DFT results

r2SCAN+rVV10 gives Cs$_2$CuSbCl$_6$ (Fm$\bar{3}$m) an average Cs Bader charge of 0.87 e, an average Cu Bader charge of 0.77 e, an average Sb Bader charge of 1.59 e and an average Cl Bader charge of -0.68 e.